DFT results

r2SCAN meta-GGA gives the molybdenum silicide MoSi$_2$ (space group I4/mmm) (C11b structure, in tension along [001], other stresses relaxed) a true tensile stress at 1% strain of 4.86 GPa, a true tensile stress at 2.5% strain of 11.4 GPa, a true tensile stress at 5% strain of 20.6 GPa and a true tensile stress at 7.5% strain of 27.4 GPa.
RPBE predicts that AlN (space group P63mc) (wurtzite structure, in tension along [0001], other stresses relaxed) has a true tensile stress at 15% strain of 35.5 GPa, a true tensile stress at 16.2% strain of 35.1 GPa and a true tensile stress at 17.5% strain of 33.9 GPa.
RPBE gives the gallium arsenide GaAs (space group F$\bar{4}$3m) (under a constant hydrostatic tension of 2 GPa, in tension along [100], other stresses relaxed, stress and strain counted from the hydrostatic state) a true tensile stress at 30% strain of 13.6 GPa, a true tensile stress at 32.5% strain of 13.6 GPa, a true tensile stress at 35% strain of 13.4 GPa and a true tensile stress at 37.5% strain of 13.1 GPa.
r2SCAN meta-GGA gives the molybdenum phosphide MoP (space group P$\bar{6}$m2) (WC-type structure, in tension along [2-1-10], other stresses relaxed) a true tensile stress at 15% strain of 25.0 GPa, a true tensile stress at 17.5% strain of 24.9 GPa, a true tensile stress at 20% strain of 24.7 GPa, a true tensile stress at 22.5% strain of 24.6 GPa and a true tensile stress at 25% strain of 22.2 GPa.
r2SCAN meta-GGA predicts that SiC (space group P6$_3$mc) (4H polytype, in tension along [2-1-10], other stresses relaxed) has a true tensile stress at 1% strain of 4.87 GPa, a true tensile stress at 2.5% strain of 11.7 GPa, a true tensile stress at 5% strain of 22.0 GPa, a true tensile stress at 7.5% strain of 30.8 GPa, a true tensile stress at 10% strain of 38.2 GPa and a true tensile stress at 12.5% strain of 44.4 GPa.
RPBE predicts that an ordered alloy with Be on 1 of 8 Ga sites in GaN (space group P63mc) (wurtzite structure, neutral Ga7BeN8 cell of symmetry P3m1, in tension along [0001], other stresses relaxed) has a true tensile stress at 1% strain of 2.86 GPa, a true tensile stress at 2.5% strain of 7.13 GPa, a true tensile stress at 5% strain of 13.9 GPa, a true tensile stress at 6.2% strain of 16.9 GPa, a true tensile stress at 7.5% strain of 19.5 GPa and a true tensile stress at 8.1% strain of 20.4 GPa.
DFT (PBEsol) gives the Ni-Al compound NiAl (space group Pm$\bar{3}$m) (in uniaxial strain normal to (100), lateral lattice held) a true tensile stress at 18% strain of 22.9 GPa.
DFT (PBEsol) gives Mo (space group Im$\bar{3}$m) (in tension along [221], other stresses relaxed) a true tensile stress at 1% strain of 2.88 GPa, a true tensile stress at 2.5% strain of 6.86 GPa, a true tensile stress at 5% strain of 12.7 GPa, a true tensile stress at 7.5% strain of 17.5 GPa, a true tensile stress at 10% strain of 21.7 GPa and a true tensile stress at 12.5% strain of 24.7 GPa.
r2SCAN meta-GGA predicts that W (space group Im$\bar{3}$m) (under a constant hydrostatic pressure of 4 GPa, in tension along [111], other stresses relaxed, stress and strain counted from the hydrostatic state) has a true tensile stress at 30% strain of 43.3 GPa.
RPBE gives NiSi (space group Pnma) (MnP-type structure, axes b < a < c, in uniaxial strain normal to (100), lateral lattice held) (remark: not well converged with the k-mesh, so an early peak may not be real) a true tensile stress at 1.2% strain of 2.97 GPa, a true tensile stress at 3% strain of 6.91 GPa, a true tensile stress at 6% strain of 12.4 GPa, a true tensile stress at 9% strain of 16.9 GPa, a true tensile stress at 12% strain of 20.2 GPa and a true tensile stress at 15% strain of 22.6 GPa.
DFT (PBEsol) gives BAs (space group F-43m) (in tension along [110], other stresses relaxed) a true tensile stress at 30% strain of 31.6 GPa.
r2SCAN meta-GGA gives Ru (space group Fm$\bar{3}$m) (in tension along [111], other stresses relaxed) a true tensile stress at 1% strain of 5.92 GPa and a true tensile stress at 2.5% strain of 14.2 GPa.